Computed values

- HfZnCl<sub>6</sub> (#163): HSE theoretical direct band gap 5.14 eV, theoretical band gap in the presence of spin-orbit coupling 5.09 eV, theoretical SOC-corrected minimum direct gap 5.09 eV
- PuNaRb<sub>2</sub>Cl<sub>6</sub> (#14): HSE theoretical direct band gap 3.74 eV
- In<sub>3</sub>AgSe<sub>5</sub> (#1): HSE theoretical direct band gap 1.37 eV, theoretical band gap in the presence of spin-orbit coupling 1.32 eV
- NiBaNaH<sub>3</sub> (#194): HSE theoretical direct band gap 2.40 eV, theoretical band gap in the presence of spin-orbit coupling 2.02 eV